DFT results

gas-phase addition pathway from MoO2I2 + SiH4 to Mo(SiH3O)(OH)I2 by transition-state theory with Eckart tunneling on CCSD(T)//ωB97X-D3(BJ) (remark: not checked against measurements; needs a change of spin, so may be far slower; may be far slower at low pressure; a path in another spin may be far faster; its basis overbinds saddles with such heavy atoms, so the barrier is probably too low) => log10 k (k in cm³ molecule⁻¹ s⁻¹, 100 °C, singlet path, high-pressure limit) -36.8, log10 k (k in cm³ molecule⁻¹ s⁻¹, 200 °C, singlet path, high-pressure limit) -32.1, log10 k (k in cm³ molecule⁻¹ s⁻¹, 300 °C, singlet path, high-pressure limit) -28.9, log10 k (k in cm³ molecule⁻¹ s⁻¹, 400 °C, singlet path, high-pressure limit) -26.6
gas-phase reaction HCl + cyclo[NHSiH2NHSiH2] → NH2SiH2NHSiH2Cl, second reactant: a molecular model of a silazane ring of two Si; surface modeled: silicon nitride by transition-state theory with Eckart tunneling on PW6B95-D3(BJ)//ωB97X-D3(BJ) (remark: not checked against measurements; a structure keeps a stray imaginary mode) => log10(k∞/cm³ molecule⁻¹ s⁻¹) at 100 °C -16.5, log10(k∞/cm³ molecule⁻¹ s⁻¹) at 200 °C -15.9, log10(k∞/cm³ molecule⁻¹ s⁻¹) at 300 °C -15.4, log10(k∞/cm³ molecule⁻¹ s⁻¹) at 400 °C -15.1